{"formula": "gamma2-Mn5Al8", "sg": "R3m", "case": "Mo substituting for Al (next to 8 Al and 3 Mn), 1 in 16", "xc": "PBEsol", "remark": "doubtful", "density of states within about 0.4 eV of the Fermi level [states/eV per atom]": 0.686, "spin polarisation near the Fermi level [%]": -2.47, "net spin moment of the cell [μB]": 0.272, "largest spin moment on one atom [μB]": 1.324}
{"formula": "Al12Ru", "sg": "Im-3", "xc": "LDA", "density of states within about 0.4 eV of the Fermi level [states/eV per atom]": 0.279}
{"formula": "AgAl9CuTi", "sg": "P4mm", "xc": "r2SCAN+SOC", "density of states within about 0.4 eV of the Fermi level [states/eV per atom]": 0.406}
{"formula": "La2N2Ni", "sg": "I4/mmm", "case": "O_N defect, 1 in 10", "xc": "r2SCAN", "remark": "doubtful: the average over energy may be far from the value at the Fermi level itself, and can even change the other way", "density of states within about 0.4 eV of the Fermi level [states/eV per atom]": 0.237}
{"formula": "AuSbSe3Sr", "sg": "P2_1/m", "xc": "SOGGA", "density of states within about 0.4 eV of the Fermi level [states/eV per atom]": 0.105}
{"formula": "GeSi6C", "sg": "Pmm2", "case": "neutral Si vacancy (site 4 of 6), 32-atom cell", "xc": "HSE06", "density of states within about 0.4 eV of the Fermi level [states/eV per atom]": 0.063}
{"formula": "Cu2La4O", "sg": "I4/mmm", "xc": "HSEsol", "density of states within about 0.4 eV of the Fermi level [states/eV per atom]": 0.651}
{"formula": "Mg2Ni3Si Laves phase", "case": "Si_Ni^{×} defect, 24-atom cell", "xc": "PBEsol", "density of states within about 0.4 eV of the Fermi level [states/eV per atom]": 0.451}
{"formula": "Al3La3RhSn2", "sg": "P31m", "case": "In_Sn defect, 1 in 6", "xc": "PBEsol", "density of states within about 0.4 eV of the Fermi level [states/eV per atom]": 0.515}
{"formula": "Ag2Au3Sn2", "sg": "C2/m", "case": "Cd_Ag defect, 1 in 8", "xc": "PBEsol", "density of states within about 0.4 eV of the Fermi level [states/eV per atom]": 0.315}
{"formula": "Y5Ge3", "sg": "P63/mcm", "case": "Au substituting for Ge, 1 in 12", "xc": "PBEsol", "density of states within about 0.4 eV of the Fermi level [states/eV per atom]": 0.721}
{"formula": "S2Sn3Te2", "sg": "P-1", "case": "Sb_Te defect, 1 in 10", "xc": "r2SCAN", "density of states within about 0.4 eV of the Fermi level [states/eV per atom]": 0.337}
{"formula": "Ag17Al4PdZn2", "sg": "I4mm", "xc": "PBEsol", "density of states within about 0.4 eV of the Fermi level [states/eV per atom]": 0.311}
{"formula": "AlPd5Pt2", "sg": "Pbam", "case": "Pd_Al^{×} defect, 32-atom cell", "xc": "HISS", "density of states within about 0.4 eV of the Fermi level [states/eV per atom]": 0.687}
{"formula": "Cu2Sb-type AlGeMn", "sg": "P4/nmm", "case": "Fe_Ge defect, 1 in 8", "xc": "r2SCAN", "density of states within about 0.4 eV of the Fermi level [states/eV per atom]": 0.430, "spin polarisation near the Fermi level [%]": -0.88, "net spin moment of the cell [μB]": 21.85, "largest spin moment on one atom [μB]": 2.766}
{"formula": "GeHf2Si3Ta6", "sg": "C2", "xc": "PBEsol", "density of states within about 0.4 eV of the Fermi level [states/eV per atom]": 0.560, "energy of mixing from HfTa3Si2 and HfTa3Ge2 in the Fmm2 structure [meV/atom]": 0.463}